HISS predicts that an O vacancy near the interface of SiO2 on Si0.5Ge0.5(001) at the in-plane lattice constant of Si (1.8 Å from interface 1 in a-SiO2, coordinated by 2 Si) (remark: one site in one model; shallow levels aren't counted) has a stable charge across the gap of Si0.5Ge0.5 of 0.00 e.